DFT results

Pb2Sb2Te3 (space group R-3m, rhombohedral), (11-20) surface plane by r2SCAN+rVV10 (remark: perhaps lowered by a distortion) => surface energy per unit area 0.29 J/m2